DFT results

Formula & Symmetry & Functional & Result \\
\hline
Cu1 Ga1 Ta1 & No. 38 & r2SCAN & interband ε$_2$ at 0.5 eV 60; interband ε$_2$ at 0.75 eV 47; interband ε$_2$ at 1 eV 45; interband ε$_2$ at 1.25 eV 46; interband ε$_2$ at 1.5 eV 34; interband ε$_2$ at 2 eV 21 \\
Ag2 Ga3 & No. 164 & r2SCAN & interband ε$_2$ at 0.5 eV 86; interband ε$_2$ at 0.75 eV 69; interband ε$_2$ at 1 eV 36; interband ε$_2$ at 1.25 eV 23; interband ε$_2$ at 1.5 eV 20; interband ε$_2$ at 2 eV 19 \\
Au4 Bi3 In2 & No. 12 & r2SCAN+rVV10 & interband ε$_2$ at 3 eV 11; interband ε$_2$ at 5 eV 4.7 \\
Mg5Ni & C2/m & r2SCAN & interband ε$_2$ at 0.5 eV 66; interband ε$_2$ at 0.75 eV 45; interband ε$_2$ at 1 eV 46; interband ε$_2$ at 1.25 eV 45; interband ε$_2$ at 1.5 eV 36; interband ε$_2$ at 2 eV 28 \\
Co3 Ni1 Se8 & No. 12 & r2SCAN+rVV10 & interband ε$_2$ at 3 eV 11; interband ε$_2$ at 5 eV 5.8 \\
In1 Mg1 Pd1 Pt1 & No. 216 & r2SCAN & interband ε$_2$ at 3 eV 7.8; interband ε$_2$ at 5 eV 5.7 \\
Mn2 O7 Pt2 & No. 227 & r2SCAN+U & interband ε$_2$ at 0.5 eV 15; interband ε$_2$ at 0.75 eV 18; interband ε$_2$ at 1 eV 9.3; interband ε$_2$ at 1.25 eV 6.4; interband ε$_2$ at 1.5 eV 4.0; interband ε$_2$ at 2 eV 3.6 \\
Rh3 Ru1 Zr4 & No. 123 & r2SCAN & interband ε$_2$ at 3 eV 13; interband ε$_2$ at 5 eV 12 \\
Ir1 Rh1 Sc2 & No. 123 & r2SCAN & interband ε$_2$ at 3 eV 6.1; interband ε$_2$ at 5 eV 17 \\
Au1 Mg1 Zn1 Zr1 & No. 216 & r2SCAN & interband ε$_2$ at 3 eV 9.6; interband ε$_2$ at 5 eV 8.0 \\
Al2 Mg1 Pt9 & No. 123 & r2SCAN & interband ε$_2$ at 3 eV 14; interband ε$_2$ at 5 eV 6.6 \\
Pd3 Sr2 Zn2 & No. 12 & r2SCAN & interband ε$_2$ at 3 eV 7.7; interband ε$_2$ at 5 eV 3.5 \\
Au2 Bi1 In2 & No. 36 & r2SCAN & interband ε$_2$ at 0.5 eV 141; interband ε$_2$ at 0.75 eV 91; interband ε$_2$ at 1 eV 86; interband ε$_2$ at 1.25 eV 63; interband ε$_2$ at 1.5 eV 44; interband ε$_2$ at 2 eV 25 \\
Mg4 Pt1 & No. 55 & r2SCAN & interband ε$_2$ at 3 eV 5.1; interband ε$_2$ at 5 eV 3.0 \\
CaLaAg4 & F-43m & r2SCAN & interband ε$_2$ at 3 eV 6.7; interband ε$_2$ at 5 eV 5.5 \\
Y3Pd4Sn4 & Immm & r2SCAN & interband ε$_2$ at 0.5 eV 46; interband ε$_2$ at 0.75 eV 25; interband ε$_2$ at 1 eV 20; interband ε$_2$ at 1.25 eV 20; interband ε$_2$ at 1.5 eV 15; interband ε$_2$ at 2 eV 17 \\
BiRhTe & P21/c & r2SCAN & interband ε$_2$ at 0.5 eV 6.8; interband ε$_2$ at 0.75 eV 12; interband ε$_2$ at 1 eV 20; interband ε$_2$ at 1.25 eV 23; interband ε$_2$ at 1.5 eV 23; interband ε$_2$ at 2 eV 26 \\
Ag2 Ca1 Se4 Sn1 & No. 74 & r2SCAN & interband ε$_2$ at 0.5 eV 14; interband ε$_2$ at 0.75 eV 7.9; interband ε$_2$ at 1 eV 5.0; interband ε$_2$ at 1.25 eV 4.5; interband ε$_2$ at 1.5 eV 3.8; interband ε$_2$ at 2 eV 5.9 \\
Al2 Mn1 W1 & No. 99 & r2SCAN & interband ε$_2$ at 3 eV 29; interband ε$_2$ at 5 eV 13 \\
Mo4 Nb3 Ta4 & No. 12 & r2SCAN & interband ε$_2$ at 0.5 eV 86; interband ε$_2$ at 0.75 eV 53; interband ε$_2$ at 1 eV 37; interband ε$_2$ at 1.25 eV 27; interband ε$_2$ at 1.5 eV 27; interband ε$_2$ at 2 eV 24 \\
La2CuAgAs2O2 & P-4m2 & r2SCAN & interband ε$_2$ at 0.5 eV 18; interband ε$_2$ at 0.75 eV 11; interband ε$_2$ at 1 eV 1.3; interband ε$_2$ at 1.25 eV 0.91; interband ε$_2$ at 1.5 eV 1.1; interband ε$_2$ at 2 eV 1.9 \\
PdAgZn3 & P21/m & r2SCAN & interband ε$_2$ at 3 eV 6.7; interband ε$_2$ at 5 eV 4.9 \\
Cu15 In1 Zn4 & No. 123 & r2SCAN & interband ε$_2$ at 0.5 eV 49; interband ε$_2$ at 0.75 eV 17; interband ε$_2$ at 1 eV 7.0; interband ε$_2$ at 1.25 eV 3.7; interband ε$_2$ at 1.5 eV 2.4; interband ε$_2$ at 2 eV 3.0 \\
Cd1 Pt1 & No. 123 & r2SCAN & interband ε$_2$ at 0.5 eV 7.5; interband ε$_2$ at 0.75 eV 7.3; interband ε$_2$ at 1 eV 10; interband ε$_2$ at 1.25 eV 15; interband ε$_2$ at 1.5 eV 15; interband ε$_2$ at 2 eV 14 \\